DFT results

Crystal & System & Method & Remark & IAO partial charge on Zr in the ground state [e] \\
\hline
orthorhombic Hf0.5Zr0.5O2(100) slab supported on non-crystalline SiO2 & Zr atom (bonded to 7 O at 1.97 to 2.67 Å; 2.6 Å from the defect's centre; 1.2 Å into the orthorhombic Hf0.5Zr0.5O2 from the interface) at interstitial H (charge +1; 0.4 Å into the orthorhombic Hf0.5Zr0.5O2 from the interface) in a stack & HSE06 & one small model of the interface; the alloy is an ordered stand-in & 1.66 \\
a-ZrO2/a-SiO2 stack & Zr atom (bonded to 7 O at 2.03 to 2.23 Å; 6.2 Å into the amorphous ZrO2 from the interface) in a stack & HSE06 & one small model of the interface & 1.62 \\
amorphous ZrO2 on amorphous Al2O3 & Zr atom (bonded to 6 O at 2.02 to 2.38 Å; 2.4 Å from the defect's centre; 4.9 Å into the amorphous ZrO2 from the interface) at an O vacancy (charge 0; 3.1 Å into the amorphous ZrO2 from the interface) in a stack & HSE06 & one small model of the interface; includes a wider rearrangement of the stack & 1.60 \\
ZrO2 on Si(001) with an interfacial SiO2 layer & Zr atom (bonded to 6 O at 2.02 to 2.45 Å; 4.8 Å into the amorphous ZrO2 from the SiO2/ZrO2 interface nearest the channel's upper face) in a stack & HSE06 & one small model of the interface & 1.63 \\